{"compound": "KInTe2", "space_group": "I4/mcm, No. 140", "method": "r2SCAN+rVV10", "mass per unit volume [g/cm3]": 5.01, "cohesive energy E_c [eV/atom]": 3.03}
{"compound": "Ba2MgSi2O7", "space_group": "C2/c", "method": "r2SCAN+rVV10", "mass per unit volume [g/cm3]": 4.39, "signed distance to the hull of all other phases (positive above) [meV per atom]": -14, "cohesive energy E_c [eV/atom]": 6.25, "measured": "Ba2MgSi2O7 (phase not stated): density = 4.26 g/cm³ (Eu-doped)"}